DFT results

bare RuAl(110), surface Ru atom (bonded to 6 Al and 4 Ru, and to O of the adsorbate; level with the adsorbate-free surface's top heavy atom; one of 2 alike) beside adsorbed atomic O, coverage 1.00 per nm² / r2SCAN+rVV10 / shortest bond length Ru-Al: 2.54 Å / longest bond length Ru-Al: 2.76 Å / shortest bond length Ru-Ru: 2.92 Å / longest bond length Ru-Ru: 3.01 Å / bond length Ru-O (to the adsorbate): 2.01 Å